When Mo2Co5Ru (space group Amm2, No. 38) is calculated with PBEsol, the ρ_calc is 10.54 g/cm³, the avg. NN distance rNN is 2.489 Å, the unit-cell parameter a is 4.079 Å, the b is 5.115 Å, the lattice parameter c is 8.872 Å and the average distance from the Ru site to its 12 nearest neighbors is 2.546 Å. We ran rev-vdW-DF2 on CdSnZn2O4 (space group Imm2) and found that its ρ_calc is 5.477 g/cm³, its avg. NN distance rNN is 2.066 Å, its unit-cell parameter a is 5.647 Å, its b is 5.690 Å, its lattice parameter c is 8.037 Å and its average distance from the Cd site to its 4 nearest neighbors is 2.250 Å.